{"formula": "Sb2S2Se", "sg": "R-3m", "case": "under 3 GPa", "xc": "rVV10", "cell volume per atom [A^3/atom]": 25}
{"formula": "YAgSe2", "sg": "P2/m", "xc": "rMS-RPBEl", "cell volume per atom [A^3/atom]": 27}
{"formula": "AlNbO4", "sg": "P2/c", "xc": "SevenNet-l3i5 (machine-learned potential)", "cell volume per atom [A^3/atom]": 10}
{"formula": "Ti3Pd5", "sg": "P4/mmm", "xc": "BEEF-vdW", "cell volume per atom [A^3/atom]": 16}
{"formula": "Cd2Zn3STe4", "sg": "R3m", "xc": "PET-OMAD-S+D3(BJ) (machine-learned potential)", "cell volume per atom [A^3/atom]": 27}
{"formula": "Ag3GeS4", "sg": "I-42m", "xc": "SOGGA", "cell volume per atom [A^3/atom]": 21}
{"formula": "CuBiOTe", "sg": "P4/nmm", "case": "-1.5% uniaxial deformation along [100]", "xc": "HSE06", "cell volume per atom [A^3/atom]": 19}
{"formula": "GaIn3As2BiSb", "sg": "Cm", "xc": "PET-OMat-S (machine-learned potential)", "cell volume per atom [A^3/atom]": 32}
{"formula": "Pt3Ni2Au", "sg": "P4/mmm", "case": "at 2.5 GPa", "xc": "SevenNet-0 (machine-learned potential)", "cell volume per atom [A^3/atom]": 14}
{"formula": "MgLaScCd", "sg": "Imm2", "xc": "PBEsol", "cell volume per atom [A^3/atom]": 26}
{"formula": "HfPdCuSn", "sg": "F-43m", "xc": "HSE06", "cell volume per atom [A^3/atom]": 17}
{"formula": "CaHOF", "sg": "R3m", "case": "+0.8% isotropic strain within the (0001) plane", "xc": "r2SCAN+D4", "cell volume per atom [A^3/atom]": 14}